1. RuCoNi [P3m1, No. 156], (0001) plane strained biaxially by +1%: DFT (PBE) calculated energy gap 0.0 eV
2. IrCo2CuAl2 [P-4m2]: DFT (PBEsol) a-axis length 4.140 angstrom, unit-cell parameter c 10.53 angstrom, calculated density 7.870 g/cc, ⟨d$_{NN}$⟩ 2.398 angstrom
3. 21R-SiC, (0001) plane strained biaxially by +2%: DFT (PBEsol) a-axis length 3.142 angstrom, unit-cell parameter c 52.68 angstrom, calculated density 3.104 g/cc, ⟨d$_{NN}$⟩ 1.895 angstrom, shortest center-to-vertex distance in the Si coordination polyhedron 1.893 angstrom, longest Si–X distance (X = first-shell neighbor) 1.917 angstrom; vs experimental value: unstrained SiC (21R, R3m): a = 3.08, c = 52.89 Å; unstrained SiC (alpha, P63mc): density 3.15 g/cm³ (single crystal)
4. Janus SnSSe [P3m1]: PET-OMAD-S+D3(BJ) (machine-learned potential) volume per atom 22 Å3/atom
5. AlCu [Pm-3m, No. 221], cell parameters taken from TiCu: LAK average DOS within approximately ±0.2 eV of the Fermi level 0.363 states/eV per atom, average band velocity magnitude at E$_{F}$ 9.182 10⁵ m/s
6. ScNi2Al10 [Cmcm]: DFT (PBE) E$_{f}$ -0.3 eV/atom
7. LiPb$_{2}$O$_{6}$I [Fm-3m, No. 225], (111) plane strained biaxially by +3%: DFT (PBE) a-axis length 8.195 angstrom, calculated density 7.787 g/cc, ⟨d$_{NN}$⟩ 2.098 angstrom, shortest center-to-vertex distance in the O coordination polyhedron 1.910 angstrom, longest O–X distance (X = first-shell neighbor) 2.189 angstrom, out-of-plane strain normal to (111) -1.830 %
8. Sn$_{5}$MgO$_{6}$ [P4mm, No. 99], under 4 GPa pressure: PET-MAD-S 1.6+D3(BJ) (machine-learned potential) volume per atom 15 Å3/atom
9. Ba$_{2}$SrTi$_{3}$O$_{9}$ [P4mm, No. 99], +3% biaxial strain parallel to (100), zero out-of-plane strain: DFT (PBEsol) ⟨d$_{NN}$⟩ 2.080 angstrom, shortest center-to-vertex distance in the Ba coordination polyhedron 2.803 angstrom, longest Ba–X distance (X = first-shell neighbor) 3.035 angstrom
10. AlLuO$_{3}$ [P3m1, No. 156]: DFT-LDA average electron effective mass 0.36 m_e
11. LiCuSn [P6$_{3}$/mmc, No. 194]: DFT (PBEsol) (remark: doubtful) average DOS within approximately ±0.2 eV of the Fermi level 0.249 states/eV per atom
12. MnB$_{2}$ [P6/mmm, No. 191], under 10 GPa pressure: DFT-LDA net spin moment 0.0 μB per atom; vs experimental value: MnB2 (AlB2 type, P6/mmm) at ambient pressure: saturation moment per atom 0.0833 μB (bulk magnetic measurements)